B2BaRh2 [I4/mmm, No. 139]
functional: HSE06
calculated band gap: 0.00 eV

Cd4ZnS4Te [R3m], (11-20) surface, 6.2 Å film
functional: r2SCAN
electron affinity: 3.84 eV

PdTa2Te6 [C2/m]
functional: rVV10
density of states within about 0.4 eV of the Fermi level: 0.325 states/eV per atom

In3Se4 [R-3m, No. 166], point defect Co_In (3-fold site), substitution level 1/12
functional: HSE06
remark: doubtful: it includes the strain energy of another functional's geometry
substitution energy: -0.14 eV

In3La2Te6Y [C2/m, No. 12], (0 1 0)-oriented surface, 6.7 Å thick film
functional: HSE06
mean distance to the nearest neighbour: 3.169 Å
distance between the film's outermost nuclei: 4.539 Å
shortest distance between two atoms: 3.075 Å

WRu4Al3 [I4/mmm], (100) surface, 6.4 Å film
functional: HSE06
work function: 4.81 eV

LaGa2Al4 [Cmmm], (100) surface, 4.2 Å film
functional: LDA
remark: doubtful: it includes the strain energy of another functional's geometry
surface energy: 1.06 J/m²

SnGe3O6 [R3]
functional: r2SCANh
calculated band gap: 3.88 eV

Ba2Pd4Sb3Sn [P-4m2, No. 115], neutral point defect V_Ba, 30-atom supercell
functional: rev-vdW-DF2
density of states within about 0.4 eV of the Fermi level: 0.542 states/eV per atom

AcO6OsRb2 [Fm-3m, No. 225], (1 1 0)-oriented surface, 9.2 Å thick film
functional: r2SCAN
density of states within about 0.2 eV of the Fermi level: 0.479 states/eV per atom

BrHHfS, point defect Ta_Hf in a sheet, substitution level 1/9
functional: PBEsol+SOC
remark: doubtful
work function: 4.79 eV

F12KPt2Rb [R-3m, No. 166]
functional: r2SCAN
density of states within about 0.4 eV of the Fermi level: 0.923 states/eV per atom
energy of mixing from RbPtF6 and KPtF6 in the R-3m structure: 0.701 meV/atom